{"compound": "Na2PbSnCl6", "space_group": "R3", "method": "vdW-DF2", "theoretical minimum direct band gap [eV]": 3.473}
{"compound": "Na₂AuPO₄", "space_group": "No. 121", "system": "on the lattice of Na2AgPO4", "method": "r2SCAN0+SOC", "theoretical minimum direct band gap [eV]": 3.679}
{"compound": "GeSi₂", "space_group": "No. 164", "method": "GLLB-SC", "theoretical minimum direct band gap [eV]": 1.725}
{"compound": "In2GaAlAs4", "space_group": "Cm", "method": "GW (G₀W₀@HSE06)", "theoretical minimum direct band gap [eV]": 1.139}
{"compound": "stannite-type Cu₂CdSnS₄", "system": "+1.2% uniaxial strain along [001]", "method": "PBE0", "theoretical minimum direct band gap [eV]": 1.894, "strain energy [meV/atom]": 0.423, "tension-positive uniaxial stress [GPa]": 0.538, "observed": "unstrained Cu2CdSnS4 (I-42m): band gap = 1.37 eV"}
{"compound": "rhombohedral BaTiO₃", "space_group": "No. 160", "system": "+3% biaxial strain in the (10-10) plane, other dimensions held", "method": "r2SCAN meta-GGA", "theoretical minimum direct band gap [eV]": 3.525, "observed": "unstrained BaTiO3 (P4mm): smallest direct gap = 3.05 eV (298 K, optical absorption)"}
{"compound": "Cs2LiAuF6", "space_group": "I4/mmm", "system": "+2.25% shear strain between [110] and [001]", "method": "HSE06 hybrid DFT", "theoretical minimum direct band gap [eV]": 3.884}
{"compound": "Zn3SSe2", "space_group": "I-4m2", "system": "+1.6% biaxial strain in the (001) plane", "method": "HSE06 hybrid DFT", "theoretical minimum direct band gap [eV]": 2.584}
{"compound": "MgHgS₂", "space_group": "No. 26", "method": "r2SCANh", "theoretical minimum direct band gap [eV]": 2.203}
{"compound": "GaAl3P2Sb2", "space_group": "R3m", "system": "+3.6% shear strain between [11-20] and [1-100]", "method": "B3PW91", "theoretical minimum direct band gap [eV]": 0.718}
{"compound": "MgMoN2", "space_group": "P63/mmc", "system": "+1% biaxial strain in the (0001) plane", "method": "optB88-vdW", "theoretical minimum direct band gap [eV]": 1.556}
{"compound": "Hf2N2S", "space_group": "P63/mmc", "method": "mTASK", "theoretical minimum direct band gap [eV]": 2.924}
{"compound": "K₂Li₂HfSe₄", "space_group": "No. 12", "method": "HSE06 hybrid DFT", "theoretical minimum direct band gap [eV]": 1.901}
{"compound": "Cs₂SbO₃F", "space_group": "No. 107", "method": "HISS", "theoretical minimum direct band gap [eV]": 3.816}
{"compound": "SrHfNb₂O₈", "space_group": "No. 164", "method": "TM", "theoretical minimum direct band gap [eV]": 4.411}
{"compound": "K2AgI2Br", "space_group": "Immm", "system": "on the lattice of K2NaI2Br", "method": "HSE06 hybrid DFT", "theoretical minimum direct band gap [eV]": 3.420}